Calculated properties

formula	space group	method	near-Fermi-level density of states (DOS, window half-width ≈ 0.4 eV) [states/eV per atom]	shear modulus (VRH average) [GPa]	Hill Young's modulus EH [GPa]	elastic constant C11 [GPa]	elastic constant C12 [GPa]	elastic constant C13 [GPa]
Sc3Ru2Ni	P4/mmm	GGA-PBEsol	0.546	64.31	167.7	261.9	84.66	85.14